HfO2 (space group Pca21), Al on Hf's site next to N on O's site, charge +3, at a 3-fold site of O, C1 symmetry, local vibrational mode: the 2nd highest of 2, an asymmetric O-N-O stretch
functional: r²SCAN
proportion of the vibrational mode's kinetic energy localised on the nitrogen of the defect: 0.59
fraction of the mode's kinetic energy on one O atom 1.36 Å from the defect N atom: 0.21
fraction of the mode's kinetic energy on one O atom 1.34 Å from the defect N atom: 0.14

Si, S$_{\mathrm{Si}}$-Cl$_{\mathrm{i}}$ complex, ground-state structure at each charge state q
functional: HSE
thermodynamic transition level ε(+1/0) relative to the valence band maximum at a hydrostatic volumetric strain of -1.5%: 0.994 eV
thermodynamic transition level ε(+1/0) relative to the valence band maximum at a hydrostatic volumetric strain of +1.5%: 0.939 eV
(+1/0) transition level above the valence band maximum under +2% biaxial (001) in-plane strain, for the lowest-energy orientation: 0.671 eV
(+1/0) charge transition level above the VBM at -1% strain under uniaxial stress along [110], most favorable defect orientation: 0.907 eV
(+1/0) charge transition level above the VBM at +1% strain under uniaxial stress along [110], most favorable defect orientation: 0.951 eV

ordered AlSb$_{0.5}$As$_{0.5}$ (space group P-4m2, no. 115), Ir$_{\mathrm{Al}}$, chemically ordered alloy
functional: G₀W₀@r2SCAN + r2SCAN+rVV10 relaxation energies
remark: spin-orbit coupling matters here, and is left out; less sure for a partly filled d or f shell; a charge may not be stable; not converged with the cell's size; not checked against measurements
E(2+/+) - E$_{VBM}$: 0.06 eV
E(0/-) - E$_{VBM}$: 1.31 eV

amorphous Ga-Zn mixed oxide with a molar Ga-to-Zn ratio of 1:5, O atom (bonded to 1 Ga and 2 Zn; 3.30 Å from the defect) at interstitial H (charge +1; as a hydroxyl; nearest metals Zn at 2.4 Å, Zn at 2.5 Å, Zn at 2.6 Å, Zn at 2.6 Å and Ga at 2.8 Å)
functional: r²SCAN
remark: such values missed their lab check; a learned potential made the glass
¹⁷O QCC (C_Q): 3.24 MHz
asymmetry parameter η of the electric field gradient tensor: 0.60